DFT results

formula & space group & case & method & theoretical smallest valence-to-conduction band separation at the same k-point [eV] \\
\hline
LiBa$_{4}$Ga$_{5}$Se$_{12}$ & P$\bar{4}$2$_{1}$c & structure relaxed with r2SCAN+rVV10 & G0W0@r²SCAN & 3.46 \\